Calculated properties

Si dangling bond (backed by two Si and one O) with P in place of the Si near the interface of Al2O3 on Si(001), top interface Al$_2$O$_3$/Si(001), no. 1, 0.6 Å on the Si side by HSE06 (remark: one site in one model; not checked against measurements) -> passivation reaction energy (negative if exothermic) exchanging atoms with black P and Si (Fermi level at mid-gap of Si) -0.24 eV
Si dangling bond (backed by two Ge and one O) with P in place of the Si near the interface of HfO2/SiO2 on Si0.75Ge0.25(001) strained to Si, 0.4 Å into the Si$_{0.75}$Ge$_{0.25}$ from interface 4, lower (001) face of Si$_{0.75}$Ge$_{0.25}$ against SiO$_2$ by HISS (remark: one site in one model; not checked against measurements) -> passivation reaction energy (negative if exothermic) exchanging atoms with black P and Si (Fermi level at mid-gap of Si0.75Ge0.25) -0.36 eV